WCaON2(110) surface (Pmc2_1), O-terminated, with N beneath by DFT (r2SCAN) => surface formation energy 0.92 J/m2
2H-WSe2 (P6_3/mmc), nitrogen-phosphorus pair (N(Se)–P(Se)) by hybrid DFT (HSE06) => trap level Et − Ev (0/−1) 0.38 eV, trap depth Ec − Et (0/−1) 1.07 eV